Calculated properties

Compound & System & Method & Remark & Result \\
\hline
a-InGaO (In:Ga = 1:2) & Ga atom (bonded to 4 O; 3.75 Å from the defect) at an O vacancy (charge +2; the missing O was bonded to 2 In and 1 Ga; nearest metals Ga at 2.0 Å, In at 2.1 Å, In at 2.5 Å, In at 3.0 Å and In at 3.2 Å) & HSE06 on r2SCAN geometries & such values missed their lab check; a learned potential made the glass; the sign means little, as η is near 1 & ⁷¹Ga quadrupolar coupling constant C_Q -18.1 MHz \\
alpha-AlF3 (01-12), 6-fold coordinated site & top Al atom (originally bonded to 6 F) carrying 3 I (the surface has 3 F fewer), surface unit cell of 1.92 nm² & r2SCAN+rVV10 & a state may be metastable & net Bader charge on the Al atom 2.40 e; overall QTAIM (Bader) charge of the ligands -2.05 e; outward atomic displacement of Al 1.19 Å; minimum Al-surface bond length 1.83 Å; number of remaining Al–surface bonds 2 \\
initially bare Si(100), with buckled dimers (p(2×2)), then modified (added H: 1.7 per nm²) & recoil ejection of H from the surface, kick along the outward normal to the H atom, which has 1 H-Si bond to the surface and is outermost, 1.18 nm² cell at 0 K & r2SCAN molecular dynamics & this method missed its lab check on differences between elements' cohesive energies & recoil energy threshold 3.59 eV; threshold recoil energy divided by the unrelaxed removal energy 1.03 \\
zero-bias MIM junction of FE Hf0.5Zr0.5O2(001) (Pca2_1) with W(110) on both sides & 8 cation planes, ordered alloy, coherently strained bcc W, abrupt single-domain, P (vs cubic fluorite) from bottom to top, O_i between cation planes 1 and 2 from the bottom, 1 per 79 Å², neutral cell & LDA on r2SCAN+rVV10 geometries & not checked against measurements & E_f of the added O vs. O2 at 0 K (uncorrected) -1.35 eV \\